crystal, space group, system, theory, remark, result
monoclinic KC3O4N3, C2/m, conduction electrons, HSE06+SOC, -, thermopower at 900 K for a doping level of 1e+18 cm⁻³ -704 uV/K; thermopower at 900 K for a doping level of 1e+19 cm⁻³ -506 uV/K; thermopower at 900 K for a doping level of 1e+20 cm⁻³ -309 uV/K; thermopower at 900 K for a doping level of 1e+21 cm⁻³ -119 uV/K
rhombohedral GaGeSe, R-3m, holes, r2SCAN+SOC, "The undoped crystal's own electrons and holes change the coefficient by 10 μV/K or more up to 10¹⁸ per cm³ at 900 K, and the second set's often at heavier doping and lower temperature too. Those values hang on the gap, and on giving electrons and holes the same relaxation time. r2SCAN usually makes a gap too narrow. HSE06 gives these bands a gap of 0.98 eV", thermopower at 900 K for a doping level of 1e+18 cm⁻³ 296 uV/K; thermopower at 900 K for a doping level of 1e+19 cm⁻³ 394 uV/K; thermopower at 900 K for a doping level of 1e+20 cm⁻³ 215 uV/K; thermopower at 900 K for a doping level of 1e+21 cm⁻³ 80 uV/K
cubic Ba2TlSbO6, Fm-3m, conduction electrons, HSE06+SOC, -, thermopower at 900 K for a doping level of 1e+18 cm⁻³ -393 uV/K; thermopower at 900 K for a doping level of 1e+19 cm⁻³ -207 uV/K; thermopower at 900 K for a doping level of 1e+20 cm⁻³ -70 uV/K
monoclinic Zn3Ag2F8, C2/m, conduction electrons, HSE06+SOC, -, thermopower at 900 K for a doping level of 1e+18 cm⁻³ -549 uV/K; thermopower at 900 K for a doping level of 1e+19 cm⁻³ -352 uV/K; thermopower at 900 K for a doping level of 1e+20 cm⁻³ -167 uV/K
monoclinic InAgSeS, Cc, conduction electrons, HSE06+SOC, -, thermopower at 900 K for a doping level of 1e+18 cm⁻³ -389 uV/K; thermopower at 900 K for a doping level of 1e+19 cm⁻³ -202 uV/K; thermopower at 900 K for a doping level of 1e+20 cm⁻³ -72 uV/K
tetragonal SnBeCu2Se4, I-4, conduction electrons, r2SCAN+SOC, "The undoped crystal's own electrons and holes change the coefficient by 10 μV/K or more up to 10¹⁸ per cm³ at 600 K and up to 10¹⁹ at 900 K, and the second set's often at heavier doping and lower temperature too. Those values hang on the gap, and on giving electrons and holes the same relaxation time. r2SCAN usually makes a gap too narrow. HSE06 gives these bands a gap of 1.12 eV", thermopower at 900 K for a doping level of 1e+18 cm⁻³ -195 uV/K; thermopower at 900 K for a doping level of 1e+19 cm⁻³ -283 uV/K; thermopower at 900 K for a doping level of 1e+20 cm⁻³ -184 uV/K; thermopower at 900 K for a doping level of 1e+21 cm⁻³ -73 uV/K
monoclinic Ca6TeSe5, C2/m, holes, r2SCAN+SOC, -, thermopower at 900 K for a doping level of 1e+18 cm⁻³ 632 uV/K; thermopower at 900 K for a doping level of 1e+19 cm⁻³ 435 uV/K; thermopower at 900 K for a doping level of 1e+20 cm⁻³ 243 uV/K; thermopower at 900 K for a doping level of 1e+21 cm⁻³ 88 uV/K
orthorhombic Pb4SeBr6, Imm2, conduction electrons, r2SCAN+SOC, -, thermopower at 900 K for a doping level of 1e+18 cm⁻³ -631 uV/K; thermopower at 900 K for a doping level of 1e+19 cm⁻³ -433 uV/K; thermopower at 900 K for a doping level of 1e+20 cm⁻³ -243 uV/K; thermopower at 900 K for a doping level of 1e+21 cm⁻³ -77 uV/K
AgInZrS4, Imma, electrons, HSE06+SOC, -, thermopower at 900 K for a doping level of 1e+18 cm⁻³ -552 uV/K; thermopower at 900 K for a doping level of 1e+19 cm⁻³ -357 uV/K; thermopower at 900 K for a doping level of 1e+20 cm⁻³ -186 uV/K; thermopower at 900 K for a doping level of 1e+21 cm⁻³ -104 uV/K
rhombohedral ordered Ga0.5Al0.5BO3, R-3, holes, r2SCAN+SOC, -, thermopower at 900 K for a doping level of 1e+18 cm⁻³ 870 uV/K; thermopower at 900 K for a doping level of 1e+19 cm⁻³ 672 uV/K; thermopower at 900 K for a doping level of 1e+20 cm⁻³ 474 uV/K; thermopower at 900 K for a doping level of 1e+21 cm⁻³ 280 uV/K
monoclinic lanthanum dititanate, C2/m, conduction electrons, r2SCAN+SOC, -, thermopower at 900 K for a doping level of 1e+18 cm⁻³ -830 uV/K; thermopower at 900 K for a doping level of 1e+19 cm⁻³ -631 uV/K; thermopower at 900 K for a doping level of 1e+20 cm⁻³ -433 uV/K; thermopower at 900 K for a doping level of 1e+21 cm⁻³ -233 uV/K
rhombohedral SbAsTeSe2, R3m, conduction electrons, HSE06+SOC, -, thermopower at 900 K for a doping level of 1e+18 cm⁻³ -83 uV/K; thermopower at 900 K for a doping level of 1e+19 cm⁻³ -233 uV/K; thermopower at 900 K for a doping level of 1e+20 cm⁻³ -167 uV/K
tetragonal GaCd2AgS4, I-42m, conduction electrons, HSE06+SOC, -, thermopower at 900 K for a doping level of 1e+18 cm⁻³ -423 uV/K; thermopower at 900 K for a doping level of 1e+19 cm⁻³ -232 uV/K; thermopower at 900 K for a doping level of 1e+20 cm⁻³ -84 uV/K
ScF3, P6/mmm, electrons, r2SCAN+SOC, -, thermopower at 900 K for a doping level of 1e+18 cm⁻³ -814 uV/K; thermopower at 900 K for a doping level of 1e+19 cm⁻³ -616 uV/K; thermopower at 900 K for a doping level of 1e+20 cm⁻³ -418 uV/K; thermopower at 900 K for a doping level of 1e+21 cm⁻³ -221 uV/K
Be2Si2As3P, C2, holes, r2SCAN+SOC, -, thermopower at 900 K for a doping level of 1e+18 cm⁻³ 650 uV/K; thermopower at 900 K for a doping level of 1e+19 cm⁻³ 456 uV/K; thermopower at 900 K for a doping level of 1e+20 cm⁻³ 267 uV/K; thermopower at 900 K for a doping level of 1e+21 cm⁻³ 113 uV/K
cubic Bi2Mg6AsN, Fm-3m, conduction electrons, HSE06+SOC, -, thermopower at 900 K for a doping level of 1e+18 cm⁻³ -235 uV/K; thermopower at 900 K for a doping level of 1e+19 cm⁻³ -260 uV/K; thermopower at 900 K for a doping level of 1e+20 cm⁻³ -186 uV/K
irarsite (IrAsS), P213, holes, HSE06+SOC, -, thermopower at 900 K for a doping level of 1e+18 cm⁻³ 740 uV/K; thermopower at 900 K for a doping level of 1e+19 cm⁻³ 542 uV/K; thermopower at 900 K for a doping level of 1e+20 cm⁻³ 347 uV/K; thermopower at 900 K for a doping level of 1e+21 cm⁻³ 172 uV/K
triclinic Sr2BaSi3O9, P-1, conduction electrons, r2SCAN+SOC, -, thermopower at 900 K for a doping level of 1e+18 cm⁻³ -535 uV/K; thermopower at 900 K for a doping level of 1e+19 cm⁻³ -338 uV/K; thermopower at 900 K for a doping level of 1e+20 cm⁻³ -156 uV/K
BaMg2Bi2, P-3m1, electrons, r2SCAN+SOC, "The undoped crystal's own electrons and holes change the coefficient by 10 μV/K or more up to 10¹⁸ per cm³ at 600 K and up to 10¹⁹ at 900 K, and the second set's often at heavier doping and lower temperature too. Those values hang on the gap, and on giving electrons and holes the same relaxation time. r2SCAN usually makes a gap too narrow. HSE06 gives these bands a gap of 0.50 eV", thermopower at 900 K for a doping level of 1e+18 cm⁻³ -91 uV/K; thermopower at 900 K for a doping level of 1e+19 cm⁻³ -370 uV/K; thermopower at 900 K for a doping level of 1e+20 cm⁻³ -279 uV/K; thermopower at 900 K for a doping level of 1e+21 cm⁻³ -109 uV/K
Ge4Se3S, Pmn21, holes, r2SCAN+SOC, "The undoped crystal's own electrons and holes change the coefficient by 10 μV/K or more up to 10¹⁸ per cm³ at 900 K, and the second set's often at heavier doping and lower temperature too. Those values hang on the gap, and on giving electrons and holes the same relaxation time. r2SCAN usually makes a gap too narrow. HSE06 gives these bands a gap of 1.11 eV", thermopower at 900 K for a doping level of 1e+18 cm⁻³ 454 uV/K; thermopower at 900 K for a doping level of 1e+19 cm⁻³ 494 uV/K; thermopower at 900 K for a doping level of 1e+20 cm⁻³ 304 uV/K; thermopower at 900 K for a doping level of 1e+21 cm⁻³ 136 uV/K
double perovskite Sr2AlTaO6, Fm-3m, electrons, r2SCAN+SOC, -, thermopower at 900 K for a doping level of 1e+18 cm⁻³ -734 uV/K; thermopower at 900 K for a doping level of 1e+19 cm⁻³ -536 uV/K; thermopower at 900 K for a doping level of 1e+20 cm⁻³ -341 uV/K; thermopower at 900 K for a doping level of 1e+21 cm⁻³ -168 uV/K
orthorhombic LaGaO3, Pnma, electrons, r2SCAN+SOC, -, thermopower at 900 K for a doping level of 1e+18 cm⁻³ -541 uV/K; thermopower at 900 K for a doping level of 1e+19 cm⁻³ -344 uV/K; thermopower at 900 K for a doping level of 1e+20 cm⁻³ -161 uV/K; thermopower at 900 K for a doping level of 1e+21 cm⁻³ -41 uV/K
rhombohedral Sn3As2Te2S4, R-3m, holes, HSE06+SOC, -, thermopower at 900 K for a doping level of 1e+18 cm⁻³ 40 uV/K; thermopower at 900 K for a doping level of 1e+19 cm⁻³ 112 uV/K; thermopower at 900 K for a doping level of 1e+20 cm⁻³ 216 uV/K; thermopower at 900 K for a doping level of 1e+21 cm⁻³ 81 uV/K
triclinic V4Bi6SrO20, P-1, holes, HSE06+SOC, -, thermopower at 900 K for a doping level of 1e+18 cm⁻³ 737 uV/K; thermopower at 900 K for a doping level of 1e+19 cm⁻³ 538 uV/K; thermopower at 900 K for a doping level of 1e+20 cm⁻³ 339 uV/K; thermopower at 900 K for a doping level of 1e+21 cm⁻³ 134 uV/K
La3AlS6, Cmc21, holes, r2SCAN+SOC, -, thermopower at 900 K for a doping level of 1e+18 cm⁻³ 704 uV/K; thermopower at 900 K for a doping level of 1e+19 cm⁻³ 505 uV/K; thermopower at 900 K for a doping level of 1e+20 cm⁻³ 308 uV/K; thermopower at 900 K for a doping level of 1e+21 cm⁻³ 124 uV/K
Y3ScO6, Ia-3, electrons, r2SCAN+SOC, -, thermopower at 900 K for a doping level of 1e+18 cm⁻³ -596 uV/K; thermopower at 900 K for a doping level of 1e+19 cm⁻³ -398 uV/K; thermopower at 900 K for a doping level of 1e+20 cm⁻³ -209 uV/K; thermopower at 900 K for a doping level of 1e+21 cm⁻³ -59 uV/K
HoTe3, Cmcm, holes, r2SCAN+SOC, "The undoped crystal's own electrons and holes change the coefficient by 10 μV/K or more up to 10²¹ per cm³ at 300 K, up to 10²¹ at 600 K and up to 10²¹ at 900 K, and the second set's often at heavier doping and lower temperature too. Those values, of which some even have their sign reversed, hang on the overlap, and on giving electrons and holes the same relaxation time. r2SCAN can close a real gap", thermopower at 900 K for a doping level of 1e+18 cm⁻³ -9 uV/K; thermopower at 900 K for a doping level of 1e+19 cm⁻³ -9 uV/K; thermopower at 900 K for a doping level of 1e+20 cm⁻³ -9 uV/K; thermopower at 900 K for a doping level of 1e+21 cm⁻³ -11 uV/K
cubic barium fluoride, -, conduction electrons, r2SCAN+SOC, -, thermopower at 900 K for a doping level of 1e+18 cm⁻³ -588 uV/K; thermopower at 900 K for a doping level of 1e+19 cm⁻³ -393 uV/K; thermopower at 900 K for a doping level of 1e+20 cm⁻³ -220 uV/K; thermopower at 900 K for a doping level of 1e+21 cm⁻³ -140 uV/K
Pb2VO2F5, P-1, electrons, r2SCAN+SOC, "The electrons are so heavy that they may hop rather than move in bands, which the calculation assumes", thermopower at 900 K for a doping level of 1e+18 cm⁻³ -787 uV/K; thermopower at 900 K for a doping level of 1e+19 cm⁻³ -589 uV/K; thermopower at 900 K for a doping level of 1e+20 cm⁻³ -390 uV/K; thermopower at 900 K for a doping level of 1e+21 cm⁻³ -190 uV/K
HfP2S6, Fdd2, holes, HSE06+SOC, -, thermopower at 900 K for a doping level of 1e+18 cm⁻³ 756 uV/K; thermopower at 900 K for a doping level of 1e+19 cm⁻³ 558 uV/K; thermopower at 900 K for a doping level of 1e+20 cm⁻³ 359 uV/K; thermopower at 900 K for a doping level of 1e+21 cm⁻³ 159 uV/K
triclinic SnAu2BaSeS3, P1, holes, r2SCAN+SOC, "The undoped crystal's own electrons and holes change the coefficient by 10 μV/K or more up to 10¹⁸ per cm³ at 900 K, and the second set's often at heavier doping and lower temperature too. Those values hang on the gap, and on giving electrons and holes the same relaxation time. r2SCAN usually makes a gap too narrow. HSE06 gives these bands a gap of 1.42 eV", thermopower at 900 K for a doping level of 1e+18 cm⁻³ 560 uV/K; thermopower at 900 K for a doping level of 1e+19 cm⁻³ 389 uV/K; thermopower at 900 K for a doping level of 1e+20 cm⁻³ 199 uV/K; thermopower at 900 K for a doping level of 1e+21 cm⁻³ 56 uV/K
ABW-type AlCsSiO4, -, holes, HSE06+SOC, -, thermopower at 900 K for a doping level of 1e+18 cm⁻³ 831 uV/K; thermopower at 900 K for a doping level of 1e+19 cm⁻³ 633 uV/K; thermopower at 900 K for a doping level of 1e+20 cm⁻³ 434 uV/K; thermopower at 900 K for a doping level of 1e+21 cm⁻³ 236 uV/K